When RbFe(CO3)2 in R-3 is calculated with r2SCAN+U, the mean spins with what they induce (Fe) is 5 μB.